First-principles data

rhombohedral Sb2Se3 (space group R-3m); PET-OMat-S+D3(BJ) (machine-learned potential); Hill-averaged shear modulus G_H: 19.88 GPa; VRH Young's modulus: 51.16 GPa; elastic stiffness c11: 80.20 GPa; elastic stiffness c12: 27.23 GPa; elastic stiffness c13: 27.85 GPa; elastic stiffness c33: 46.08 GPa